Calculations on monoclinic BaO₆PtSr₂ [P2₁/c] with r2SCAN meta-GGA yield a DOS at the Fermi level of 0.46 per eV per atom.
With r2SCAN meta-GGA, we obtain for tetragonal AuPd₆W [P4/mmm] a DOS at the Fermi level of 0.34 per eV per atom.